DFT results

Q: What does r2SCAN+rVV10 give for C15H17N5S2 in #2?
A: The energy above the hull (EAH) is 202 meV/atom, the cohesive energy per atom is 4.78 eV atom⁻¹ and the crystallographic density Dx is 1.48 g/cm^3.